When Ni substituting for Al at the Σ3 (112)[1-10] symmetric tilt grain boundary in CsCl-type IrAl (one solute atom per 0.88 nm²) is calculated with DFT-PBEsol (remark: not checked against measurements), the E_seg,min (from a substitutional site in bulk IrAl, negative if bound) is -0.35 eV.
We ran RPBE on Al_Ir at the IrAl(110)/α-quartz SiO2(0001) coincidence interface with O-terminated SiO2 (one antisite atom per 1.27 nm², 10:6 coincidence of surface cells, 0° rotation, SiO2 strained by 1.4% and -0.6%) (remark: not checked against measurements; an idealized interface, with no sites tried inside the SiO2; the partner has distorted) and found that its E_seg,min (from a substitutional site in bulk IrAl, negative if bound) is -4.69 eV.